Simulation summary

zinc-blende gallium arsenide (F-43m), P substituting for Ga, charge +2, atom: As with 1 P at 2.38 Å and 3 Ga at 2.53 Å, 2.4 Å from the defect by PBEsol ΔSCF on r²SCAN geometries (remark: such values missed their lab check; one k-point can split like atoms by about 0.3 eV; less sure, as charge may have moved towards the hole) -> As 3d core-level shift relative to the perfect crystal 1.03 eV
As-terminated In<sub>0.5</sub>Ga<sub>0.5</sub>As(001) capped with Al<sub>2</sub>O<sub>3</sub>, As atom (bonded to 1 Al at 2.47 Å, 1 As at 2.55 Å, 1 Ga at 2.55 Å and 1 In at 2.75 Å; 2.5 Å from the defect's centre; 1.1 Å into the In0.5Ga0.5As from the interface) at an As dangling bond (backed by one Al, one Ga and one In) (charge +1; 0.9 Å into the In0.5Ga0.5As from the interface) in a stack by PBEsol ΔSCF on HSE06 geometries (remark: atoms' shifts narrowly missed their lab check; one small model of the interface; the alloy is an ordered stand-in; atoms move off their sites; the defect has rebonded away from its first site) -> As 3d CLS vs. the mean BE in the defect-free In<sub>0.5</sub>Ga<sub>0.5</sub>As interior 0.43 eV, As 3d binding energy shift due to initial-state effects, relative to the line averaged over the In<sub>0.5</sub>Ga<sub>0.5</sub>As interior before the defect is introduced 0.47 eV, final-state contribution to the As 3d binding-energy shift relative to the mean line inside defect-free In<sub>0.5</sub>Ga<sub>0.5</sub>As -0.04 eV